Calculated properties

Task: estimate the HSE06 ΔSCF on r2SCAN+rVV10 geometries result for a surface Al atom (bonded to 3 N, and to Br of the adsorbate; 1.8 Å below the adsorbate-free surface's top heavy atom) beside intact adsorbed HBr on AlN(0001) with a 3:4 ratio of adsorbed F to top-layer Al (coverage 1.00 × 10¹⁴ cm⁻²) (remark: its lab check passed, but had no case like this; the slab has an unscreened polarization field; the slab's own field lowers the top's lines by roughly 0.55 eV against the substrate's; at best metastable, as a reacted form is lower; a bond of the surface opens).
Answer: Al 2p3/2 BE shift from the substrate signal 0.30 eV